Computed values

Ga3Ir8Li3Sn5Ta8 (R3m) was studied in r²SCAN, where its net magnetic moment equals 0.00 μB per atom.
TaAsS2 (P-3m1) was studied in r²SCAN (remark: the magnetic order is undecided), where its net magnetic moment equals 0.16 μB per atom.
FeMo19Si40 (C222) was studied in r²SCAN, where its net magnetic moment equals 0.03 μB per atom.
Within r²SCAN, Mg11O14Ti3 (R3) is found to have a net magnetic moment of 0.00 μB per atom.
RhPdAuIn2 (P2/m) was studied in r2SCAN+rVV10, where its net magnetic moment equals 0.00 μB per atom.
LiBa2HgPSF2 (P2221) was studied in r²SCAN, where its net magnetic moment equals 0.00 μB per atom.
Within HSE, Ba16CaO24Pt7 (Amm2) is found to have a net magnetic moment of 0.00 μB per atom.
Within r²SCAN, GeO6Si2 (C2/c) is found to have a net magnetic moment of 0.00 μB per atom.
Within r²SCAN, ZnTiN2 (Pmc21) is found to have a net magnetic moment of 0.00 μB per atom.
V4B3N (Cmcm) was studied in r²SCAN, where its net magnetic moment equals 0.00 μB per atom.
Ag2S (Pn-3m) was studied in HSE, where its net magnetic moment equals 0.00 μB per atom.
Tc3W (P6_3/mmc) was studied in r²SCAN, where its net magnetic moment equals 0.00 μB per atom.
AsMg3N (P6_3/mmc) was studied in r2SCAN+rVV10, where its net magnetic moment equals 0.00 μB per atom.
B3Ba2CaN6NaSr (C2/m) was studied in HSE, where its net magnetic moment equals 0.00 μB per atom.
S3Sb3Se (P-1) was studied in r2SCAN+D4, where its net magnetic moment equals 0.00 μB per atom.
Within HSE, BiTaO4 (bismuth orthotantalate) (C2/c) is found to have a net magnetic moment of 0.00 μB per atom.
Within r2SCAN+rVV10, HgI32K24Mg3 (Pm-3m) is found to have a net magnetic moment of 0.00 μB per atom.
Ba5NiBi2 (Pbam) was studied in r²SCAN (remark: the magnetic order is undecided), where its net magnetic moment equals 0.10 μB per atom.
Ge2N8Ti9 (P6_3/mmc) was studied in r²SCAN, where its net magnetic moment equals 0.00 μB per atom.
Within r2SCAN+rVV10, LiMg2AlTeSe3 (Pmn21) is found to have a net magnetic moment of 0.00 μB per atom.
Within r²SCAN, ZrMo2N4 (Pbcn) is found to have a net magnetic moment of 0.00 μB per atom.
F8Ga3Rb (P2/m) was studied in r2SCAN+rVV10, where its net magnetic moment equals 0.00 μB per atom.
As15Cd8Mo (P1) was studied in r2SCAN+rVV10, where its net magnetic moment equals 0.00 μB per atom.
BaCaH3RbS (P4/nmm) was studied in r²SCAN, where its net magnetic moment equals 0.00 μB per atom.
BrO2Sn2 (I4/mmm) was studied in r2SCAN+rVV10, where its net magnetic moment equals 0.00 μB per atom.
Within r²SCAN, Ag5CuNa2O8 (P-4m2) is found to have a net magnetic moment of 0.00 μB per atom.
P6Se18Y4 (P321) was studied in HSE, where its net magnetic moment equals 0.00 μB per atom.
BaPa2O6 (Pnma) was studied in r²SCAN, where its net magnetic moment equals 0.00 μB per atom.
Ta9S16 (P63mc) was studied in r2SCAN+rVV10, where its net magnetic moment equals 0.00 μB per atom.
Within r2SCAN+D4, AuBiClTe3 (P-3m1) is found to have a net magnetic moment of 0.00 μB per atom.
IrPtRh (P4/nmm) was studied in r²SCAN, where its net magnetic moment equals 0.00 μB per atom.
Within r²SCAN, CdMgN3P (Pna2_1) is found to have a net magnetic moment of 0.00 μB per atom.